DFT results

ZnInGaO4 (R3m), Sn on In's site, ordered model, charge +1, no free-carrier scattering, 1e20 defects/cm³
functional: r2SCAN + T-matrix and Boltzmann transport
remark: this method missed its lab check on dopants that give free carriers; the defect's scattering is probably a little low; the real, disordered material conducts heat much less well
mean phonon-defect scattering rate (1.5 THz): 0.18 ns⁻¹

ZB indium(III) phosphide, Cr atom occupying an In lattice site (Cr_In), neutral charge state, spin moment 3 μB, defect density 1×10²⁰ cm⁻³
functional: r2SCAN + T-matrix and Boltzmann transport
remark: this method missed its lab check; leaves out scattering by the defect's spin or reorientation; rough, as its electronic state depends on the k-points
mean phonon-defect scattering rate (0.5 THz): 11 ns⁻¹
mean phonon-defect scattering rate (1 THz): 250 ns⁻¹
mean phonon-defect scattering rate (1.5 THz): 60 ns⁻¹
mean phonon-defect scattering rate (2 THz): 47 ns⁻¹
mean phonon-defect scattering rate (3 THz): 91 ns⁻¹

rutile stannic oxide, Mn atom occupying a Sn lattice site (Mn_Sn), neutral charge state, spin moment 3 μB, defect density 1×10²⁰ cm⁻³
functional: HSE06 (partly with r2SCAN force constants) + T-matrix and Boltzmann transport
remark: the same calculation in r2SCAN missed its lab check; leaves out scattering by the defect's spin or reorientation
mean phonon-defect scattering rate (1.5 THz): 0.37 ns⁻¹
mean phonon-defect scattering rate (2 THz): 1.3 ns⁻¹
mean phonon-defect scattering rate (3 THz): 12 ns⁻¹
mean phonon-defect scattering rate (4 THz): 36 ns⁻¹
mean phonon-defect scattering rate (6 THz): 65 ns⁻¹
mean phonon-defect scattering rate (8 THz): 70 ns⁻¹

wurtzite zinc(II) oxide (P63mc), Rh atom occupying a Zn lattice site (Rh_Zn), neutral charge state, spin moment 3 μB, defect density 1×10²⁰ cm⁻³
functional: PBEsol (partly with r2SCAN force constants) + T-matrix and Boltzmann transport
remark: the same calculation in r2SCAN missed its lab check; leaves out scattering by the defect's spin or reorientation
mean phonon-defect scattering rate (1.5 THz): 140 ns⁻¹
mean phonon-defect scattering rate (2 THz): 27 ns⁻¹
mean phonon-defect scattering rate (3 THz): 41 ns⁻¹
mean phonon-defect scattering rate (4 THz): 43 ns⁻¹

α-gallia, Mg atom occupying a Ga lattice site (Mg_Ga), 1×10²⁰ cm⁻³ of defects in the +1 charge state, neglecting phonon-carrier scattering
functional: r2SCAN + T-matrix and Boltzmann transport
remark: this method missed its lab check on dopants that give free carriers; the defect's scattering is probably a little low
mean phonon-defect scattering rate (1.5 THz): 2.1 ns⁻¹
mean phonon-defect scattering rate (2 THz): 6.6 ns⁻¹
mean phonon-defect scattering rate (3 THz): 40 ns⁻¹
mean phonon-defect scattering rate (4 THz): 91 ns⁻¹
mean phonon-defect scattering rate (6 THz): 95 ns⁻¹
mean phonon-defect scattering rate (8 THz): 150 ns⁻¹